First-principles data

Task: estimate the r2SCAN ΔSCF on r2SCAN+rVV10 geometries result for a surface O atom (bonded to H and Si, and to Sc of the adsorbate; 0.2 Å above the adsorbate-free surface's top heavy atom) beside intact adsorbed ScCp3 on α-cristobalite SiO2(101) with 4.9 single silanols per nm² (coverage 0.61 per nm²) (remark: its lab check passed, but had no case like this; partly dissociated, with a bond stretched by over 18%).
Answer: O 1s BE (vs. E<sub>vac</sub> of the adsorbate-free surface, one-point calibration to experiment) 538.93 eV, XPS chemical shift of O 1s from the substrate component 0.95 eV, initial-state component of the O 1s binding energy shift with respect to the substrate line 0.91 eV and relaxation contribution to the O 1s chemical shift with respect to the substrate peak 0.04 eV

Task: estimate the DFT (r2SCAN) result for a Zn atom (neighbours O at 1.86, 1.95, 2.00 and 2.18 Å; nearest metal Ga at 2.86 Å; 4.53 Å from the defect) at interstitial H (charge 0; as H on metal; nearest metals Zn at 1.6 Å, In at 2.1 Å, Zn at 3.2 Å, In at 3.5 Å and Ga at 3.6 Å) in amorphous InGaZnO4 of low density (4.75 g/cm³) (remark: a learned potential made the glass; the structure isn't a minimum in HSE06; the isotropic part lacks core polarization; this form is never the stable one in HSE06).
Answer: ⁶⁷Zn Fermi contact coupling constant -4.3 MHz, principal ⁶⁷Zn HFCC (smallest in magnitude) -1.4 MHz, ⁶⁷Zn HFC tensor principal value of intermediate magnitude -4.4 MHz and largest-magnitude principal value of the ⁶⁷Zn hyperfine tensor -7.0 MHz